Calculated properties

Calculations on a Hf atom (bonded to 4 Cl, and to 4 W of the surface) of intact adsorbed HfCl4 on clean W(110) surface (coverage 0.88 per nm²) with PBEsol ΔSCF on r2SCAN+rVV10 geometries (remark: its lab check passed, but had no case like this; its calibration, in a metal, may not carry over; less sure for a transition metal in a compound) yield a Hf 4f7/2 core-electron binding energy (CEBE) from EF on a scale anchored to one measured line of 15.03 eV. With r2SCAN+rVV10, we obtain for the etch step (*Si)2(*SiCl)SiCl → the surface without it + SiCl2(g) (SiCl2 leaving, with its neighbour's Cl) on Si(100)-(2×1) surface with every surface dimer terminated by one Cl per atom (1.18 nm² cell) (remark: this method missed its lab check on barriers; for the first to leave a perfect terrace; other bonds change too) an overall activation energy with desorption included, taken as the largest climb from any state to a later one of 5.61 eV. With r2SCAN, we obtain for CoSi2 (No. 225) (fluorite-type structure, under a constant hydrostatic pressure of 4 GPa, in tension along [100], other stresses relaxed, stress and strain counted from the hydrostatic state) (remark: run without spin, though a magnetic state lies lower at the highest stress; past the first instability in r2SCAN) a transverse strain ε_[010] under an applied tensile strain of 30% of -7.9 %, a transverse strain ε_[010] under an applied tensile strain of 32.5% of -8.2 %, a transverse strain ε_[010] under an applied tensile strain of 35% of -8.5 %, a transverse strain ε_[010] under an applied tensile strain of 37.5% of -8.8 %, a transverse strain ε_[010] under an applied tensile strain of 40% of -9.1 % and a transverse strain ε_[010] under an applied tensile strain of 42.5% of -9.3 %. Calculations on the transition state of the gas-phase ligand exchange SiHCl3 + SiH3N(CH3)2 → SiCl3N(CH3)2 + SiH4 (singlet path) with ωB97X-D3(BJ) yield a breaking Si–H bond length of 1.74 Å, a Mayer bond order (MBO) of the Si–H bond being broken of 0.42, a breaking Si–N bond length of 2.00 Å, a Mayer bond order (MBO) of the Si–N bond being broken of 0.55, a Si-N distance (forming bond) of 1.81 Å and a Mayer bond order of the developing silicon–nitrogen bond of 0.87. Calculations on a Zn atom (neighbours O at 1.88, 1.91 and 1.93 Å; nearest metal Zn at 2.87 Å; 2.27 Å from the defect) at an O vacancy (charge +1; the missing O was bonded to 4 Zn; nearest metals Zn at 1.9 Å, Zn at 2.1 Å, Zn at 2.3 Å, Zn at 3.1 Å and In at 3.5 Å) in amorphous In-Ga-Zn-O (In:Ga:Zn = 1:1:4) with r2SCAN (remark: not checked against measurements; a learned potential made the glass; the isotropic part lacks core polarization; this form is never the stable one in HSE06) yield an isotropic ⁶⁷Zn hyperfine coupling constant of 8.7 MHz, a ⁶⁷Zn hyperfine tensor eigenvalue closest to zero of 3.9 MHz, a ⁶⁷Zn HFC tensor principal value of intermediate magnitude of 8.0 MHz and a largest-magnitude principal component of the zinc-67 hyperfine interaction of 14.2 MHz. With LDA, we obtain for the rutile phase of TiO2 ((110) film strained 50% of the way to the lattice of IrO2, space group Cmm2, the ideal rutile cell's axes a ≤ b, single domain at 0 K and fixed strain) (remark: the same calculation in r2SCAN+rVV10 missed its lab check; the cell is polar, so this may be a frozen ferroelectric's response; undoped rutile TiO2 comes out much too soft) an average total (electronic + ionic) dielectric constant of 176, a total (electronic + ionic) out-of-plane dielectric constant of 173, an a-axis static dielectric constant of 165, a static permittivity in the b direction of 165 and a zero-frequency relative permittivity for E ∥ c of 199. Calculations on HfCuSi (No. 62) (r2SCAN structure, axes b < a < c) with LAK + Boltzmann transport with a constant relaxation time (remark: the same calculation in r2SCAN missed its lab check on Hall coefficients for a constant mean free path) yield a weak-field ordinary Hall coefficient at 295 K with the magnetic field along the a axis of 3.98 ×10⁻¹⁰ m³/C, a weak-field ordinary Hall coefficient at 295 K with the magnetic field along the b axis of 3.74 ×10⁻¹⁰ m³/C, an ordinary Hall coefficient R0 in the low-field limit (T = 295 K, H ∥ c, negative for electrons) of 2.87 ×10⁻¹⁰ m³/C and a direction-averaged ordinary low-field Hall coefficient RH at 295 K (negative for electrons) of 3.53 ×10⁻¹⁰ m³/C. With r2SCAN-D4//PBE0-D3(BJ), we obtain for the gas-phase reaction Zr(NMe2)3(OtBu) → Zr(NMe2)3(OH) + Me2C=CH2 (remark: not checked against measurements) a one-step activation enthalpy at 298 K of 233.1 kJ mol⁻¹. Calculations on Mo–O bond cleavage in MoO2(OH)-OMoO2OH (a cluster model of MoO3) by H2PO4⁻ in aqueous solution (3 further explicit waters, etchant at 1 mol/L, a path on which the metal first binds the new group) with r2SCAN-D4/SMD//B3LYP-D4 (remark: this method missed its lab check; includes the metal's uptake of water; the metal may hold too few waters; forms with a further bridge, which can be much lower, were left out) yield a G(reactant complex) − G(separated reactants) at 25 °C of -54.2 kJ mol⁻¹, a Gibbs free energy of the first transition state (Mo-O bond formation and H transfer) relative to the separated reactants at 25 °C of -50.6 kJ mol⁻¹, a ΔG(separated reactants → intermediate) at 25 °C, with the bond still intact and a new ligand other than water on the metal of -54.0 kJ mol⁻¹ and a ΔGPC relative to isolated reactants (T = 25 °C) of -45.2 kJ mol⁻¹. With r2SCAN, we obtain for wurtzite GaN with Ca on 4.17% of the cation sites and Si on 4.17% of the cation sites (stress-free, one quasi-random Ga44Ca2Si2N48 cell, single domain) (remark: the same calculation in r2SCAN+rVV10 missed its lab check) a piezoelectric modulus d33 of 2.8 pm/V, a piezoelectric modulus d31 of -1.4 pm/V, a piezoelectric modulus d15 of -3.3 pm/V and an effective thin-film piezoelectric constant d33,f, clamped in plane, along c of 2.03 pm/V. Calculations on (Al, V) co-doped rutile TiO2 with 1 Al and 1 V on Ti sites in 8 formula units (lowest arrangement found, stress-free, space group P1, the ideal rutile cell's axes a ≤ b) with PBEsol on r2SCAN+rVV10 geometries (remark: this method missed its lab check) yield a high-frequency dielectric constant along a of 6.53, an ε^∞_bb of 6.63 and an ε^∞_cc of 7.67. With r2SCAN+rVV10, we obtain for the reaction [C5H7O2]* + HfCp2Cl2 → Cl* + [C5H7O2]Hf(C5H5)2Cl* (HfCp2Cl2 = dichlorobis(cyclopentadienyl)hafnium) at a full inhibitor layer of acetylacetone (enol) (bound by Hacac → C5H7O2* + ½ H2; 2.5 per nm²), less one molecule per cell, on bare Ru(0001) (1.57 nm² cell) a reacting Hf-O distance at the transition state of 2.70 Å, a reacting Hf-Cl distance at the transition state of 2.63 Å and a reacting Cl-Ru distance at the transition state of 2.62 Å. Calculations on the reaction O-SiCl3* + H2O → O-SiCl2(OH)* + HCl (co-reactant's ligand exchange; following O-H* + SiCl4 → O-SiCl3* + HCl; the grafted Si is bonded to one O of the surface) on amorphous SiO2 with 4.1 OH per nm² (1.45 nm² cell) with r2SCAN+rVV10 (remark: one patch of a glass that a learned potential made) yield a q_Bader of the reacting Si atom at the TS of 3.16 e and a q_Bader of the reacting Cl atom at the TS of -0.70 e. Calculations on an O atom (bonded to 4 Zn at 1.95 to 2.03 Å) in amorphous oxide of In and Zn in the atomic ratio 1:2 (defect-free, quenched sample 2) with LAK on r2SCAN geometries (remark: such values missed their lab check; a learned potential made the glass) yield a ¹⁷O quadrupole coupling constant (C_Q) of 2.31 MHz. Calculations on one NH3 molecule in low-k organosilicate glass (SiCOH) with a 2:3 CH3:Si ratio (Si27C18O45H54 supercell) (at one cell's lowest site, centred 3.16 Å from the nearest atom of the undisturbed glass, closest contact H to O 2.34 Å) with r2SCAN+rVV10 (remark: not checked against measurements; the glass is a bond-switching model) yield a ΔE_sol (free gas → dissolved state, negative if exothermic) of -0.45 eV and a ZPE term in the dissolution energy of 0.05 eV. With HSE06 on r2SCAN+rVV10 geometries, we obtain for the 180° domain boundary on (11-20) in wurtzite Al0.583Sc0.208Y0.208N (the armchair inversion boundary, one random arrangement of 240 sites) (remark: not checked against measurements) a domain-wall energy of 171 mJ/m² and a mean areal energy barrier for flat-wall motion over one step of 132 mJ/m². Calculations on the gas-phase dissociative ionization e⁻ + SiCl2(OEt) → SiCl(OEt)⁺ + Cl + 2 e⁻ with B2GP-PLYP-D3(BJ)//ωB97X-D3(BJ) (remark: not checked against measurements) yield a thermochemical threshold Eth(0 K) of 11.56 eV. With ωB97M-V//ωB97X-D3(BJ), we obtain for gaseous AlF2I (name: difluoroiodoaluminium) (remark: not checked against measurements) a VEA of 0.18 eV, an EA (adiabatic) of 1.19 eV and an anion vertical electron detachment energy (VEDE) of 2.31 eV. Calculations on an O atom (bonded to 2 Ga and 1 Zn; 3.54 Å from the defect) at interstitial H (charge +1; as a hydroxyl; nearest metals Ga at 2.3 Å, Ga at 2.7 Å, Zn at 2.7 Å, In at 2.8 Å and Zn at 3.0 Å) in amorphous InGaZnO4 generated with a cooling rate of 270 K/ps with HSE06 on r2SCAN geometries (remark: such values missed their lab check; a learned potential made the glass) yield a ¹⁷O quadrupole coupling constant (C_Q) of 5.17 MHz. With r2SCAN, we obtain for AlN with 8.33% cation-site Lu doping in the layered-hexagonal (h-BN-type) phase, layers held planar (clamped to the wurtzite phase's (0001) plane at 0% biaxial strain, one quasi-random Al44Lu4N48 cell) (remark: not checked against measurements) a lattice parameter a of 3.160 Å and a cell parameter c of 4.494 Å. With ωB97X-D3(BJ), we obtain for gaseous MeCpH (name: 1-methylcyclopentadiene) a shortest C–H bond length of 1.092 Å, a maximum bond length d_max(C–H) of 1.106 Å, a shortest distance between two bonded carbon atoms of 1.348 Å and a largest bonded C–C distance of 1.510 Å. Calculations on H abstraction from adsorbed AlH2(N(CH3)2), giving AlH(N(CH3)2)* + H*, on Al-terminated Al3Ta(110) with harmonic transition-state theory on rev-vdW-DF2 (remark: this method missed its lab check on barriers) yield a log10 of the forward rate coefficient in s⁻¹ at 200 °C of 6.9, a log10 of the forward rate coefficient in s⁻¹ at 300 °C of 8.2, a log10 of the forward rate coefficient in s⁻¹ at 400 °C of 9.1 and a log₁₀ of the surface reaction probability per collision from the gas phase at 300 °C of 0.0. Calculations on Li4RhH4 (No. 87) (r2SCAN structure) with LAK yield a ⟨vF⟩ of 6.75 ×10⁵ m/s. Calculations on LaPt (Cmcm) ((111) top surface, current along [1-10], single crystal with fully diffuse surfaces) with r2SCAN + a Boltzmann size-effect model (remark: not checked against measurements; its bulk resistivity comes from a calculation that missed its lab check) yield a 295 K resistivity of a 5 nm-thick film of 41.2 μΩ·cm, a 295 K resistivity of a 10 nm-thick film of 32.6 μΩ·cm and a 295 K resistivity of a 20 nm-thick film of 28.2 μΩ·cm. With r2SCAN with HSE06 band edges, we obtain for a Mn atom occupying a Zr lattice site in ZrO2 (No. 29) (in the growth that favours it most, with chemical potentials relative to the elements of -2.88 eV for Mn and -7.88 eV for Zr) (remark: a lower state may be missing; not checked against measurements) a formation energy (charge +3, Fermi level at VBM) of 0.15 eV. Calculations on an In atom (bonded to 5 O; to 6 O without the defect; 2.33 Å from the defect) at an O vacancy holding one H (charge +1; as H on metal; the missing O was bonded to 4 In; nearest metals In at 2.1 Å, In at 2.2 Å, In at 2.3 Å, In at 2.6 Å and In at 3.5 Å) in amorphous In-Ga-Zn-O (In:Ga:Zn = 10:1:1) with r2SCAN (remark: not checked against measurements; a learned potential made the glass; without the cell's charged background, about 0.2 eV higher per unit of positive charge; with the core hole its sign may differ) yield an In 1s binding energy shift in the initial-state approximation, relative to the In mean in the pristine film of 0.19 eV and an initial-state chemical shift of the In 1s XPS binding energy from the same atom's defect-free value of 0.55 eV. With CCSD(T)//ωB97X-D3(BJ), we obtain for the removal of one hydrogen atom from an isolated TaH4 molecule to leave TaH3 (remark: not checked against measurements) a D_0 of 3.00 eV. With transition-state theory on HSE06-D3(BJ)//r2SCAN+rVV10, we obtain for the reaction Mo(PhEt)2 → Mo(PhEt)* + PhEt (Mo(PhEt)2 = bis(ethylbenzene)molybdenum) on amorphous Al2O3 with 7.2 OH per nm² (2.22 nm² cell, gas at 10 Pa) (remark: r2SCAN+rVV10 missed its lab check on sticking probabilities; a lower path may exist; one patch of a glass that a learned potential made; other bonds change too; the saddle may be that of another motion; the slab has a lower form; with estimated vibrations) a log10(r_net / s⁻¹) per site at 150 °C, competing reactions neglected of -13.7, a log10(r_net / s⁻¹) per site at 250 °C, competing reactions neglected of -11.3, a log10(r_net / s⁻¹) per site at 350 °C, competing reactions neglected of -9.9 and a log10(r_net / s⁻¹) per site at 450 °C, competing reactions neglected of -8.8. Calculations on F on O's site in a stack of monoclinic HfO2(001) between TiN(111) electrodes (2.2 Å from the electrode's outer plane at interface 1, at a site bonded to 2 Hf + 1 Ti, 6.3×10¹³ per cm²) with LAK (remark: one site in one model) yield an electron transfer to the electrode from the defect (QTAIM/Bader), number of electrons of 0.16 and a qB(F), the net Bader charge of -0.84 e. Calculations on the step along [010] on the Al-terminated (100) surface of NiAl (No. 221) (unreconstructed, one layer high, from the vicinal (501) surface with terraces 14.3 Å wide, second lowest-energy edge termination in PBEsol at midway chemical potentials, whose least coordinated atom is Al with 6 neighbours, with 0.5 more Al atoms per period than the crystal and its terraces would have) with PBEsol (remark: such dipoles came out smaller than the few measured ones) yield a step dipole per period along the edge (positive values lower the work function) of -0.070 D. Calculations on an O atom (bonded to 3 In and 1 Zn; 3.10 Å from the defect) at an O vacancy (charge 0; the missing O was bonded to 2 In, 1 Ga and 1 Zn; nearest metals Zn at 1.5 Å, In at 1.9 Å, Ga at 2.5 Å, In at 2.6 Å and Zn at 3.1 Å) in amorphous In-Ga-Zn oxide (In:Ga:Zn = 2:1:2) with HSE06 on r2SCAN geometries (remark: such values missed their lab check; a learned potential made the glass) yield a ¹⁷O quadrupole coupling constant (C_Q) of 2.47 MHz. Calculations on H_i defect in amorphous In-Ga oxide, cation ratio In:Ga = 2:1 with HSE06 (relaxed in HSE06) + transition-state theory with r2SCAN prefactors (remark: a learned potential made the glass; the activation energy is too high, to judge by measurements) yield a sample-to-sample σ of the diffusion activation energy Ea(D), charge +1, temperature range 100–400 °C of 0.12 eV.